At the GGA-PBEsol level, IrCoAl₂ (Fm3̄m) (+2% axial strain along [111] at fixed cross-section) shows a DOS within ~0.2 eV of EF of 0.400 states/eV per atom, a mean magnitude of the group velocity on the Fermi surface of 3.545 10⁵ m/s, a total energy per atom referenced to zero strain of 5.800 meV atom⁻¹ and a σ_uniaxial (tensile > 0) of 7.298 GPa.
At the GGA-PBE level, NbZrC₂ (R3̄m) shows a DOS within ~0.2 eV of EF of 0.322 states/eV per atom, a mean magnitude of the group velocity on the Fermi surface of 6.244 10⁵ m/s, a direction-averaged Drude plasma frequency of 5.482 eV, a Drude plasma frequency for light polarized in the basal plane of 5.333 eV, an intraband plasma energy for polarisation parallel to the c axis of 5.768 eV and an orientation-averaged ρλ product of 11.01 10⁻¹⁶ Ω m².
At the GGA-PBEsol level, CoNiAl₂ (P4/mmm) (under biaxial strain of +1.2% in the (100) plane) shows a DOS within ~0.2 eV of EF of 0.548 states/eV per atom, a mean magnitude of the group velocity on the Fermi surface of 3.945 10⁵ m/s, a total energy per atom referenced to zero strain of 2.160 meV atom⁻¹ and an average in-plane stress (tensile positive) of 2.694 GPa.
According to PBE+D3, indium monotelluride-II (P = 1.5 GPa) has a DOS within ~0.2 eV of EF of 0.458 states/eV per atom.
According to GGA-PBEsol, BaSrRu₂O₆ (Amm2) (under biaxial strain of +0.5% in the (010) plane) has a DOS within ~0.2 eV of EF of 0.625 states/eV per atom, a total energy per atom referenced to zero strain of 0.624 meV atom⁻¹ and an average in-plane stress (tensile positive) of 1.836 GPa.
According to MS2, Sr₂HfRuO₆ (P4/mmm) has a DOS within ~0.2 eV of EF of 0.458 states/eV per atom.
According to LDA, Si₄GeC₃ (P4̄3m) (remark: doubtful) has a DOS within ~0.2 eV of EF of 0.113 states/eV per atom.
According to PW91, CsCl-type CdAu has a DOS within ~0.2 eV of EF of 0.248 states/eV per atom.
According to LDA, inverse perovskite Sc₃InC (remark: doubtful) has a DOS within ~0.2 eV of EF of 0.164 states/eV per atom.
According to GGA-PBEsol, TaHfC₂ (P3̄m1) has a DOS within ~0.2 eV of EF of 0.289 states/eV per atom and a mean magnitude of the group velocity on the Fermi surface of 5.976 10⁵ m/s.
According to GGA-PBEsol, HgAg3 (Pm-3m) (on the lattice of HgTi3) has a DOS within ~0.2 eV of EF of 0.247 states/eV per atom and a mean magnitude of the group velocity on the Fermi surface of 13.33 10⁵ m/s.
At the PW91 level, RhCo (R3̄m) (under biaxial strain of +3.6% in the (112̄0) plane) shows a DOS within ~0.2 eV of EF of 1.537 states/eV per atom, a mean magnitude of the group velocity on the Fermi surface of 3.350 10⁵ m/s, a DOS spin polarization near EF of -35.97 %, a largest local magnetic moment (spin contribution) of 1.904 μ_B, a total energy per atom referenced to zero strain of 39.12 meV atom⁻¹ and an average in-plane stress (tensile positive) of 12.92 GPa.
At the GGA-PBE level, NbMoSSe₃ (P3m1) (+1% [11̄00] uniaxial strain) shows a DOS within ~0.2 eV of EF of 0.454 states/eV per atom.
At the LDA level, In₂Al₂N₃P (Pmm2) (under biaxial strain of +0.75% in the (001) plane) shows a DOS within ~0.2 eV of EF of 0.073 states/eV per atom.
According to LDA, AgVTe₂ (R3̄m) (at the lattice parameters of AgSbTe₂) has a DOS within ~0.2 eV of EF of 1.153 states/eV per atom, a mean magnitude of the group velocity on the Fermi surface of 1.509 10⁵ m/s, a DOS spin polarization near EF of 85.70 % and a largest local magnetic moment (spin contribution) of 2.733 μ_B.
At the r²SCAN level, Pb2HfNbO6 (P4/mmm) (+2.25% biaxial strain in the (100) plane) (remark: doubtful) shows a DOS within ~0.2 eV of EF of 0.352 states/eV per atom.